[hybrid DFT (HSE06)] InN (F-43m), +1.6% biaxial strain in the (001) plane, other dimensions held: computed band-gap energy = 0.4 eV; vs measured: unstrained InN (zincblende, F-43m): band gap 0.61 eV (direct)
[DFT (r2SCAN)] Ru2CoAl4 (R-3m), -1% uniaxial strain along [11-20]: lowest ω_opt(Γ) (< 0 if imaginary) = 110.2 cm⁻¹
[DFT (r2SCAN)] Nb-Ru compound NbRu₃ (P6₃/mmc, No. 194) (remark: without LO-TO splitting): maximum zone-center phonon frequency (no LO-TO splitting) = 223 cm⁻¹
[HISS+SOC] TaHf₂AlB₈ (tantalum hafnium aluminum boride) (P6/mmm, No. 191): computed band-gap energy = 0.0 eV